DFT results

compound  case  theory  remark  result
Si at the Σ13 (31-40)[0001] symmetric tilt grain boundary in hcp Ru  substituting on the most compressed Ru site, one solute atom per 0.83 nm²  r2SCAN  this method missed its lab check  dopant or impurity segregation energy, bulk Ru substitutional site as zero (negative if trapped) -0.92 eV
dissociation of adsorbed CH3CHCH2 into adsorbed CH2CHCH2 and H on Mo(111)  -  harmonic transition-state theory on rev-vdW-DF2  this method missed its lab check on barriers  log10 k_fwd (s⁻¹) at 200 °C 10.9; log10 k_fwd (s⁻¹) at 300 °C 11.3; log10 k_fwd (s⁻¹) at 400 °C 11.5; lg(k_rev/s⁻¹) at 300 °C, site-normalised, unit coverages 7.7; log10 of the reactive sticking coefficient at 300 °C 0.0
gaseous Ag(hfac)(C2H4)  hfac: hexafluoroacetylacetonato  PBE0-D3(BJ)  -  R(Ag-O), central atom-ligand 2.186 angstrom; R(Ag-C), central atom-ligand 2.202 angstrom; intrinsic atomic orbital (IAO) charge of the central Ag atom 0.82 e; QTAIM atomic charge q(Ag) at the central atom 0.67 e
the gas-phase reaction SiCl2(PMe3) → SiCl2 + PMe3  -  a collision-limit estimate on ωB97M(2)//PBE0-D3(BJ)  not checked against measurements  upper bound on log10(k∞/s⁻¹) at 200 °C 6.8; upper bound on log10(k∞/s⁻¹) at 300 °C 8.8; upper bound on log10(k∞/s⁻¹) at 400 °C 10.2
amorphous In-Ga-Zn-O (In:Ga:Zn = 2:1:2)  H atom (neighbours Ga at 1.66 Å (which has 3 O), Zn at 1.68 Å (3 O); nearest O at 2.79 and 2.80 Å) at an O vacancy holding one H (charge 0; as H on metal; the missing O was bonded to 1 In, 1 Ga and 1 Zn; nearest metals Ga at 1.8 Å, Zn at 1.9 Å, In at 2.7 Å, Zn at 3.0 Å and Zn at 3.3 Å)  r2SCAN  not checked against measurements; a learned potential made the glass; it may ionize in a larger cell; this form is never the stable one in HSE06  Fermi contact term of the ¹H hyperfine interaction 24.9 MHz; principal ¹H hyperfine coupling constant of least magnitude 21.4 MHz; A_mid(¹H) (hyperfine principal value of intermediate magnitude) 21.9 MHz; ¹H A-tensor principal value (largest by absolute value) 31.4 MHz
TiO2 (anatase, 8 f.u. cell, 6 Zr in place of Ti)  stress-free P-1 structure, one SQS configuration, indexed on the ideal anatase cell with a ≤ b  PBEsol on r²SCAN+rVV10 geometries  not checked against measurements  site-averaged aa component of the O Born effective charge tensor -2.86 e; average Born effective charge of O along the b axis -2.87 e; average Born effective charge of O along the c axis -2.59 e
alpha-TiCr2  crystal structure from r2SCAN  r2SCAN  -  ρ₀λ figure of merit in the constant-mean-free-path approximation 13.2 ×10⁻¹⁶ Ω m²
layer of adsorbed NO on the Si-terminated IrSi(011) slab (axes labelled so that b < a < c)  A = 1.57 nm²  rev-vdW-DF2  not checked against measurements; the program warned about an electronic state  E_ads per adsorbate at 10.2 nm⁻² (average, negative = bound) -1.30 eV
gas-phase reaction InCp + H2O → In(OH) + CpH  -  ωB97M-V//PBE0-D3(BJ)  not checked against measurements  ΔH_rxn at 298 K 67.1 kJ mol⁻¹; reaction Gibbs free energy at 298 K and 1 bar 59 kJ mol⁻¹; reaction Gibbs free energy at 500 K and 1 bar 53 kJ mol⁻¹; reaction Gibbs free energy at 700 K and 1 bar 48 kJ mol⁻¹
the gas-phase dissociation SnO2⁺ → SnO + O⁺  -  ωB97M-V//ωB97X-D3(BJ)  not checked against measurements  ΔE of dissociation at 0 K 5.27 eV
amorphous HfO2 with 6.7 OH per nm²  HfI4 adsorbed on a full inhibitor layer of trimethoxy(propyl)silane (bound by Si(nPr)(OMe)3 + H* → SiC5H13O2* + CH4O; 2.5 per nm²), 1.19 nm² cell, gas at 10 Pa  transition-state theory on HSE06-D3(BJ)//r²SCAN+rVV10  not checked against measurements; one patch of a glass that a learned potential made; with estimated vibrations  log10 of the equilibrium fractional coverage of the molecular (non-dissociated) precursor state at 250 °C, ignoring its reactions -7.4
polar Pca2₁ phase of Hf0.5Zr0.5O2 with 9.38 cat.% Ti  cell and ions relaxed to zero stress, single Zr15Hf14Ti3O64 SQS cell, single-domain state, 1 along the long axis, 3 along P measured from the fluorite phase  LDA  not checked against measurements  piezoelectric stress constant e33 -2.13 C m⁻²; piezoelectric stress constant e31 -2.45 C m⁻²; piezoelectric stress constant e32 -2.13 C m⁻²; piezoelectric stress constant e15 -0.43 C m⁻²; piezoelectric stress constant e24 0.77 C m⁻²
non-crystalline Ta2O5  one H2 molecule, at rest in the lowest-energy site of one cell, centered 2.5 Å from the nearest atom of the pristine glass, shortest contact H–O 2.18 Å  r²SCAN+rVV10  a learned potential made the glass  net AIM charge on the molecule 0.00 e; intramolecular bond length 0.749 angstrom; largest shift in position of a host atom 0.16 angstrom; strain energy E_strain of the host glass 0.03 eV
gas-phase dissociative electron attachment e⁻ + ZrCl4(SMe2) → ZrCl3(SMe2) + Cl⁻  -  PBE0-D3(BJ)//ωB97X-D3(BJ)  not checked against measurements  0 K thermochemical limit for the reaction 1.14 eV
amorphous Ga-Zn oxide (Ga:Zn = 5:1)  O atom (bonded to 3 Ga and 1 Zn; 3.50 Å from the defect) at interstitial H (charge +1; as a hydroxyl; nearest metals Zn at 2.4 Å, Ga at 2.6 Å, Ga at 2.6 Å, Zn at 2.8 Å and Zn at 2.8 Å)  HSE06 on r²SCAN geometries  such values missed their lab check; a learned potential made the glass  oxygen-17 quadrupolar coupling C_Q 2.48 MHz
Si-O bond breaking by HF(aq) together with H3O⁺(aq) in a cluster model of HSQ (SiH2(OSiH3)-OSiH3)  associative route in 1 M pre-associated etchant with 3 extra explicit solvent waters  PBE0-D3(BJ)/SMD//B3LYP-D4  this method missed its lab check; in ωB97M-V/SMD it lies below a neighboring minimum, so is no barrier from that side  free energy of the second transition state (2 hydrogen transfers) with respect to the isolated reactants at 25 °C 57.5 kJ mol⁻¹